First-principles data

compound & symmetry & method & DOS at E$_F$ [per eV per atom] \\
\hline
SrIrInSn & R3m & r²SCAN & 0.46 \\
intermetallic LaPtTl & #189 & r²SCAN & 0.68 \\
calcium rhodium tin silicide CaRh$_6$Sn$_3$Si & #187 & r²SCAN & 0.52 \\
RhPd6Zn5 & Cmmm & r²SCAN & 0.42 \\
AsBa$_6$Br$_3$Te$_2$ & #12 & r²SCAN+rVV10 & 0.36 \\
Hf6Co5 & Immm & r²SCAN & 0.50 \\
nickel chromium oxide NiCr$_7$O$_{12}$ & #161 & r²SCAN+U & 0.26 \\
CaCuSn & Pnma & r²SCAN & 0.44 \\